Simulation summary

CdGeAs2 (Amm2), indium replacing germanium (site 1 of 2), dopant: In, 25%
functional: revPBE+D3(BJ)
remark: doubtful: the average over energy may be far from the value at the Fermi level itself, and can even change the other way
mean density of states in a window of roughly ±0.4 eV centred on EF: 0.249 states/eV per atom

ordered Hf0.75Ti0.25N (Pm-3m), neutral titanium vacancy, cell size N_atoms = 32
functional: GGA-PBE
mean density of states in a window of roughly ±0.4 eV centred on EF: 0.358 states/eV per atom

ZrP2 (Pnma), Hf substituting for Zr, 1 in 8
functional: TPSS
mean density of states in a window of roughly ±0.4 eV centred on EF: 0.162 states/eV per atom

C15 CaAl2 (Fd-3m), cadmium replacing aluminum, 1 out of 32
functional: r²SCAN+rVV10
mean density of states in a window of roughly ±0.4 eV centred on EF: 0.473 states/eV per atom

Zr3TaC4 (Pm-3m)
functional: GGA-PBEsol
mean density of states in a window of roughly ±0.4 eV centred on EF: 0.220 states/eV per atom
polycrystalline shear modulus in the Voigt-Reuss-Hill approximation: 191.2 GPa
VRH Young's modulus: 461.8 GPa
νH: 0.207
longitudinal sound speed in the polycrystalline material: 7.780 km/s
polycrystalline transverse sound velocity: 4.728 km/s

Sn3CSi12 (P3m1)
functional: vdW-DF2
mean density of states in a window of roughly ±0.4 eV centred on EF: 0.115 states/eV per atom

SrCuNiAs2 (I-4m2), bismuth replacing arsenic, 1 out of 10
functional: GGA-PBE
mean density of states in a window of roughly ±0.4 eV centred on EF: 0.498 states/eV per atom

RuCoAl2 (Fm-3m), molybdenum replacing ruthenium, 1 out of 8
functional: GGA-PBE
mean density of states in a window of roughly ±0.4 eV centred on EF: 0.505 states/eV per atom
near-EF spin polarization: -9.63 %
total spin moment ms of the cell: 2.781 Bohr magnetons
maximum local spin moment: 0.941 Bohr magnetons

Al9In3S14 (Pm)
functional: r²SCAN
mean density of states in a window of roughly ±0.4 eV centred on EF: 0.148 states/eV per atom

HfTaCN (R3m)
functional: GGA-PBEsol
mean density of states in a window of roughly ±0.4 eV centred on EF: 0.288 states/eV per atom

Ag2Cu2Al (R3m), silicon replacing aluminum, dopant: Si, 25%
functional: GGA-PBEsol
mean density of states in a window of roughly ±0.4 eV centred on EF: 0.289 states/eV per atom

MoNbSe4 (P-6m2), bismuth replacing molybdenum, 1 out of 4
functional: PBE+D3(BJ)
remark: doubtful
mean density of states in a window of roughly ±0.4 eV centred on EF: 0.599 states/eV per atom

TiMo3N4 (P-6m2), neutral molybdenum vacancy (site 2 of 2), cell size N_atoms = 32
functional: rSCAN
mean density of states in a window of roughly ±0.4 eV centred on EF: 0.398 states/eV per atom

Ti2CO (R-3m), hafnium replacing titanium, dopant: Hf, 25%
functional: GGA-PBE
mean density of states in a window of roughly ±0.4 eV centred on EF: 0.374 states/eV per atom

NbPbS2 (P6_3/mmc), selenium replacing sulfur, dopant: Se, 25%
functional: SCAN
remark: doubtful
mean density of states in a window of roughly ±0.4 eV centred on EF: 0.336 states/eV per atom

LaIrSi3 (I4mm), neutral iridium-on-silicon antisite defect (5-fold site), cell size N_atoms = 25
functional: r²SCAN
mean density of states in a window of roughly ±0.4 eV centred on EF: 0.324 states/eV per atom